hexagonal GeSb2Te4, strained +1.8% in shear between [11-20] and [1-100]
functional: DFT-PBE
remark: doubtful
mean density of states in a window of roughly ±0.2 eV centred on E_F: 0.316 states/eV per atom

Hf2TiC3 [No. 164]
functional: MS2
mean density of states in a window of roughly ±0.2 eV centred on E_F: 0.132 states/eV per atom

NbWO4 [No. 187], under biaxial strain of +1.5% in the (0001) plane, other dimensions fixed
functional: PBE+D3(BJ)
mean density of states in a window of roughly ±0.2 eV centred on E_F: 0.426 states/eV per atom
average in-plane normal stress (+ tensile, − compressive): 8.790 GPa

Ir2FeSn [No. 225]
functional: DFT (r2SCAN)
mean density of states in a window of roughly ±0.2 eV centred on E_F: 1.078 states/eV per atom
mean Fermi speed: 2.680 10⁵ m/s
spin polarization around the Fermi energy: -57.24 %
maximum local spin moment: 3.241 μB

IrPtGeSi [P21/m], -1.5% uniaxial strain along [010]
functional: DFT-PBEsol
mean density of states in a window of roughly ±0.2 eV centred on E_F: 0.151 states/eV per atom
E_strain: 2.119 meV/atom
tension-positive uniaxial stress: -2.912 GPa

FeCoPtNi [No. 47]
functional: DFT-PBE
mean density of states in a window of roughly ±0.2 eV centred on E_F: 0.699 states/eV per atom
mean Fermi speed: 3.605 10⁵ m/s
spin polarization around the Fermi energy: -50.19 %
maximum local spin moment: 2.914 μB

PbSi3C2Ge2 [No. 156]
functional: GFN1-xTB (tight binding)
mean density of states in a window of roughly ±0.2 eV centred on E_F: 0.205 states/eV per atom

Cd3SnTe4 [P4/mmm]
functional: DFT-PBEsol
mean density of states in a window of roughly ±0.2 eV centred on E_F: 0.300 states/eV per atom

NbSbCl [No. 160]
functional: PBE+D3(BJ)
remark: doubtful
mean density of states in a window of roughly ±0.2 eV centred on E_F: 0.490 states/eV per atom

Al2Cu [P4/mmm]
functional: DFT-PBE
mean density of states in a window of roughly ±0.2 eV centred on E_F: 0.310 states/eV per atom

Fe2CoNiB2 [No. 42]
functional: DFT (LDA)
mean density of states in a window of roughly ±0.2 eV centred on E_F: 1.134 states/eV per atom
spin polarization around the Fermi energy: -39.36 %
maximum local spin moment: 1.038 μB

CoAg [No. 65]
functional: revTPSS
mean density of states in a window of roughly ±0.2 eV centred on E_F: 0.752 states/eV per atom
mean Fermi speed: 4.187 10⁵ m/s
spin polarization around the Fermi energy: -62.98 %
maximum local spin moment: 1.825 μB

Zr3TaAl2C2 [No. 156], +1.5% uniaxial strain parallel to [0001]
functional: DFT (r2SCAN)
mean density of states in a window of roughly ±0.2 eV centred on E_F: 0.335 states/eV per atom
E_strain: 2.228 meV/atom
tension-positive uniaxial stress: 3.006 GPa

CaSn [No. 63], +1% uniaxial strain parallel to [001]
functional: WC
mean density of states in a window of roughly ±0.2 eV centred on E_F: 0.488 states/eV per atom
E_strain: 0.693 meV/atom
tension-positive uniaxial stress: 0.655 GPa

Te [C2/m]
functional: DFT (LDA)
remark: doubtful: it relaxed to a cell whose proportions differ from the given one's by over 8%
mean density of states in a window of roughly ±0.2 eV centred on E_F: 0.532 states/eV per atom
mean Fermi speed: 8.738 10⁵ m/s

LaIrGe [No. 109]
functional: vdW-DF-cx
mean density of states in a window of roughly ±0.2 eV centred on E_F: 0.562 states/eV per atom

Bi2FeAlO6 [No. 12]
functional: LAK
mean density of states in a window of roughly ±0.2 eV centred on E_F: 0.245 states/eV per atom
spin polarization around the Fermi energy: -48.98 %

ordered Mg0.5Zn0.5PC [No. 25]
functional: DFT-PBEsol
remark: doubtful
mean density of states in a window of roughly ±0.2 eV centred on E_F: 0.245 states/eV per atom

SrFeNS2 [No. 123]
functional: DFT-PBE
mean density of states in a window of roughly ±0.2 eV centred on E_F: 0.760 states/eV per atom
spin polarization around the Fermi energy: -58.54 %
maximum local spin moment: 1.613 μB

ZrTi2N3 [No. 139], +1% equibiaxial strain in (001)
functional: LDA (VWN)
mean density of states in a window of roughly ±0.2 eV centred on E_F: 0.389 states/eV per atom

IrPtAl2 [No. 123]
functional: RPBE
mean density of states in a window of roughly ±0.2 eV centred on E_F: 0.395 states/eV per atom
mean Fermi speed: 5.401 10⁵ m/s

orthorhombic NiGe [Pnma], -0.8% biaxial strain in the (001) plane
functional: DFT-PBE
mean density of states in a window of roughly ±0.2 eV centred on E_F: 0.298 states/eV per atom
E_strain: 1.455 meV/atom
average in-plane normal stress (+ tensile, − compressive): -1.860 GPa

LiZn2 [No. 191]
functional: DFT (r2SCAN)
mean density of states in a window of roughly ±0.2 eV centred on E_F: 0.255 states/eV per atom
mean Fermi speed: 10.32 10⁵ m/s

SnSi3C2Ge2 [Cmm2], at 2.5 GPa
functional: PW91
mean density of states in a window of roughly ±0.2 eV centred on E_F: 0.198 states/eV per atom

MoCuAl [No. 74], 12 GPa
functional: DFT-PBEsol
mean density of states in a window of roughly ±0.2 eV centred on E_F: 0.713 states/eV per atom

LiZn4PBi2 [P4/mmm]
functional: PBEsol+D3
remark: doubtful
mean density of states in a window of roughly ±0.2 eV centred on E_F: 0.182 states/eV per atom

Mn2Ge2Se2TeS [Pm]
functional: DFT (r2SCAN)
remark: not the ground state; doubtful
mean density of states in a window of roughly ±0.2 eV centred on E_F: 0.039 states/eV per atom
spin polarization around the Fermi energy: 34.13 %

ZnPtAs2 [No. 160]
functional: DFT-PBEsol
mean density of states in a window of roughly ±0.2 eV centred on E_F: 0.532 states/eV per atom
mean Fermi speed: 5.710 10⁵ m/s

Mo2Co2Ni [No. 139], +2.25% equibiaxial strain in (110)
functional: DFT (LDA)
mean density of states in a window of roughly ±0.2 eV centred on E_F: 1.256 states/eV per atom
spin polarization around the Fermi energy: -47.19 %
maximum local spin moment: 0.982 μB

Y2PdInSn4 [No. 123]
functional: DFT-PBE
mean density of states in a window of roughly ±0.2 eV centred on E_F: 0.478 states/eV per atom

AgPdSn [No. 139]
functional: DFT (r2SCAN)
mean density of states in a window of roughly ±0.2 eV centred on E_F: 0.320 states/eV per atom

IrPtSi2 [No. 11], -1% equibiaxial strain in (010)
functional: DFT (r2SCAN)
mean density of states in a window of roughly ±0.2 eV centred on E_F: 0.129 states/eV per atom